TlCoRhO4 in Pmmn, No. 59, share: 10 by HSE06 with 10% exact exchange => band gap calculated using HSE06 with 10% Hartree–Fock exchange 0.00 eV